Within r²SCAN+rVV10, Sr(BrO3)2·H2O (C2/c) is found to have a total magnetic moment per atom of 0.00 μB per atom.

CsTaF6 (P3m1) was studied in PBE0, where its theoretical bandgap energy equals 9.58 eV.

Within r2SCAN, orthorhombic CaCl2 (Pnnm) is found to have a total magnetic moment per atom of 0.00 μB per atom.

Within r²SCAN+rVV10, strontium mercury silicide (SrHgSi) (P63/mmc) is found to have a mass density of 6.79 g/cm3, a crystal binding energy relative to isolated atoms of 3.01 eV/atom and a density of states at the Fermi level of 0.194 per eV per atom.

molybdenum rhodium phosphide (MoRhP) (P-62m) was studied in r2SCAN, where its formation energy from the elements equals -0.62 eV/atom.

magnesium titanium nitride (Mg2Ti3N5) (P-1) was studied in r2SCAN, where its formation energy from the elements equals -1.65 eV/atom.

Within PBEsol, niobium oxide (Nb6O13) (C2/m) is found to have a formation energy from the elements of -2.63 eV/atom.

hafnium cobalt phosphide (Hf4CoP) (Fdd2) was studied in r2SCAN, where its theoretical bandgap energy equals 0.00 eV.

Within r2SCAN, lanthanum palladium arsenide (LaPd2As2) (P4/nmm) is found to have a total magnetic moment per atom of 0.00 μB per atom.

Within r2SCAN, CrB-type LaGa (Cmcm) is found to have a mass density of 6.18 g/cm3, an energy relative to competing phases of -13 meV per atom, a crystal binding energy relative to isolated atoms of 4.08 eV/atom and a density of states at the Fermi level of 0.65 per eV per atom.

Mg8Zr2As3Se7 (R-3m) was studied in LDA, where its formation energy from the elements equals -1.17 eV/atom.

ZnSO4 (P-1) was studied in DD-r²SCANH with spin-orbit coupling, where its DD-r2SCANH minimum direct gap minus fundamental gap equals 0.00 eV.